DFT results

Within one-shot HSE06 on r²SCAN+rVV10 orbitals and geometries, the 8-cation-layer unsupported (100) slab of anatase TiO2 (space group I41/amd) (2×1 cell, with 2 H2O taken up on each face per 72 Å² cell) (remark: not checked against measurements; these methods wrongly put other TiO2 phases below rutile) is found to have an energy relative to the bulk rutile (P42/mnm) phase and free H2O at 0 K of 1.9 meV per cation and an energy of the crystal that it was cut from relative to the bulk rutile (P42/mnm) phase of -90.5 meV per cation.